Compound, Symmetry, Case, Theory, Remark, Result
zinc-blende InP, F-43m, O on P's site next to a vacancy of In, HSE, O_P–v_In can rearrange into a lower defect, metastable (+/0) defect level above the top of the valence band 0.20 eV; metastable (+/0) defect level below the bottom of the conduction band 1.15 eV
Ag2 Ga1 In1 O4, P-3m1, In on the Ag site (InAg), r²SCAN with HSE06 band edges, further charges may be stable, emission FWHM at 300 K for hole capture in charge state +1 0.38 eV
Li3 N4 Nb1 Sr2, Pnnm, "(011) surface plane, outermost layer Li, subsurface Li and N", r²SCAN, -, energy of the lowest unoccupied surface state below the CBM 0.50 eV; mean of the two principal surface stresses (tension positive) 0.9 N/m
wurtzite AlN, P63mc, interstitial N, HSE, shallow levels aren't counted, most positive stable charge state 3 e; q_min (most negative stable charge) -3 e
C8H4F3N, P2_1/c, "O-on-F substitution (OF), site 4e at 0.44 0.51 0.36", r²SCAN+rVV10 with HSE06 band edges, -, "no-phonon line energy for electron trapping by the defect in charge state 0 2.92 eV; reorganization energy for electron capture by the q = 0 defect 0.83 eV; emission peak energy for radiative electron capture in charge state 0 2.08 eV; PL FWHM (300 K, electron capture, initial charge 0) 0.65 eV"
Al2 As1 Sb1, P-4m2, "C-on-Sb substitution (CSb), in the growth that favours it most", r²SCAN+rVV10 with HSE06 band edges, -, energy of formation for net charge 0 with the electron chemical potential at the VBM 1.74 eV; energy of formation for net charge -1 with the electron chemical potential at the VBM 1.79 eV
In2 P2 Sr1, P6_3/mmc, "S-on-P substitution (SP), in the growth that favours it most", r²SCAN+rVV10 with HSE06 band edges, further charges may be stable, energy of formation for net charge +1 with the electron chemical potential at the VBM 0.87 eV; energy of formation for net charge -1 with the electron chemical potential at the VBM 3.03 eV
Nb1 Pd1 Zr2, P4/mmm, "(100) surface plane, outermost layer NbPd, subsurface 2 Zr", r²SCAN, -, WF 3.79 eV
Re1 Te2, P-1, -, r²SCAN+rVV10, -, depth of the monolayer conduction band minimum below the vacuum level 3.76 eV; monolayer thickness between outermost atomic centers 4.13 Å; center-to-center distance between adjacent layers in the bulk 7.05 Å; nearest atom-pair distance across the interlayer gap 3.85 Å
B27 FeB, -, "B_i migration, path: the easiest that leads in all three directions", r²SCAN on a learned potential's paths, -, Em (3D) 1.52 eV
Mn1 Nb3 O6, C2/m, -, r²SCAN, -, net spin moment 0.00 μB/atom
cubic InN, -, vacant In site (VIn), r²SCAN with HSE06 band edges, further charges may be stable, unpaired electron count at charge +2 1
CaSc4Rh5, P4/mmm, "(001) surface, ending in half a plane of Ca over Rh", r²SCAN, -, WF 2.34 eV
Ba6 Ga1 Pd2, Fmmm, -, r²SCAN+rVV10, -, net spin moment 0.00 μB/atom
Cl3 Ni1 Rb1, P6_3/mmc, "(10-10) surface plane, outermost layer Rb, subsurface Cl, from the bulk band edges", r²SCAN+U, -, CBM depth below vacuum 2.93 eV
Ba3(AsO4)2, R-3m, "interstitial As, in the growth that favours it most", r²SCAN with HSE06 band edges, -, formation energy with the Fermi level at midgap 4.16 eV
Al8 Mn4 Zr1, I4/mmm, "(101) surface plane, outermost layer a half layer of Al, subsurface ZrMn2Al2", r²SCAN, -, WF 4.23 eV
N3 W1 Y1, P2_1/m, N interstitial (N_i), r²SCAN with HSE06 band edges, further charges may be stable, (3+/+) defect level above the top of the valence band 0.92 eV; (3+/+) defect level below the bottom of the conduction band 1.47 eV; (+/0) defect level above the top of the valence band 1.24 eV; (+/0) defect level below the bottom of the conduction band 1.14 eV; (0/-) defect level above the top of the valence band 1.31 eV; (0/-) defect level below the bottom of the conduction band 1.07 eV
Cu1 P15, P-1, "(1-10) surface plane, outermost layer P, subsurface P, P, 2 P, P and P", r²SCAN+rVV10, -, surface energy σ 0.20 J m-2
Ca2 In1 Ir2 Sn3, Cm, "(001) surface plane, outermost layer Sn, subsurface CaIr and, on the other side, outermost layer In, subsurface CaIr", r²SCAN, -, mean E_surf 1.03 J m-2; average isotropic surface stress (positive = tensile) 0.8 N/m
Ca2 F8 Si1, C2/m, "(110) surface plane, outermost layer F, subsurface F and Si, from the bulk band edges", r²SCAN, -, ionization potential 10.37 eV
Ir1 Ni1 O4, Cmmm, "(010) surface plane, outermost layer O, subsurface NiIrO2", r²SCAN, -, mean of the two principal surface stresses (tension positive) 1.9 N/m
HfZrO4, Pc, "La on Hf's site next to La on Zr's site, an ordered alloy", HSE, the host may rearrange around La_Hf–La_Zr(+1), (+/0) defect level above the top of the valence band 0.64 eV; (+/0) defect level below the bottom of the conduction band 4.94 eV
DyRh2Si2, I4/mmm, "neutral Rh vacancy, Rh-rich", r²SCAN, -, defect formation energy without geometry optimisation 3.09 eV; change in total magnetization ΔM (4f moments not counted) 0.0 μB
Cd3 Hg1 Te4, P-43m, Te on the Hg site (TeHg), r²SCAN+rVV10 with HSE06 band edges, -, (2+/+) defect level above the top of the valence band 0.14 eV; (2+/+) defect level below the bottom of the conduction band 0.98 eV; (+/0) defect level above the top of the valence band 0.36 eV; (+/0) defect level below the bottom of the conduction band 0.76 eV
Cd1 Hg2 S4 Zn1, I-42m, "Hg on the Cd site (HgCd), in the growth that favours it most", r²SCAN with HSE06 band edges, -, energy of formation for net charge +2 with the electron chemical potential at the VBM 0.12 eV; energy of formation for net charge 0 with the electron chemical potential at the VBM 0.06 eV
La0.5Mg0.5CoGe, P4/nmm, substitutionally disordered alloy, r²SCAN, -, heat of formation -0.36 eV per atom
hexagonal delafossite CuScO2, -, Sc interstitial (Sc_i), r²SCAN with HSE06 band edges, further charges may be stable, (-/3-) defect level above the top of the valence band 2.88 eV; (-/3-) defect level below the bottom of the conduction band 0.79 eV
Ba1 P4 Te2, Pnma, "(100) surface plane, outermost layer Te, subsurface Ba, from the bulk band edges", HSE, -, ionization potential 5.02 eV
Cs1 Cu1 S4, P2_12_12_1, "As-on-S substitution (AsS), site 4a at 0.15 0.36 0.85", r²SCAN+rVV10 with HSE06 band edges, -, unpaired electron count at charge +1 0.00; unpaired electron count at charge 0 1; unpaired electron count at charge -1 0.00
Ba2 F2 O2, C2/m, "(001) surface plane, outermost layer F, subsurface Ba, from the bulk band edges", HSE, -, ionization potential 5.32 eV
F5 Mo1 Zn1, C2/c, "(001) surface plane, outermost layer a half layer of ZnF, subsurface F, from the bulk band edges", HSE, -, CBM depth below vacuum 4.37 eV